Calculated properties

When Fe2Ir3 intermetallic (space group R-3m, no. 166) is calculated with PET-OMat-S (machine-learned potential), the bulk modulus is 150 GPa.